Computed values

Within r2SCAN-D4//PBE0-D3(BJ), the gas-phase reaction Sn(NEt2)4 + NH3 → Sn(NH2)(NEt2)3 + HNEt2 (remark: not checked against measurements; the barrier from the reactants' complex may be much higher) is found to have a one-step activation enthalpy at 298 K relative to the separated reactants of 22.5 kJ/mol.